{"formula": "Pd3Ga", "sg": "I4/mcm", "xc": "r2SCAN", "resistivity–mean free path product along the worst axis [×10⁻¹⁶ Ω m²]": 14.3}
{"formula": "Zr6RuIn", "sg": "R-3", "xc": "r2SCAN", "resistivity–mean free path product along the worst axis [×10⁻¹⁶ Ω m²]": 20.8}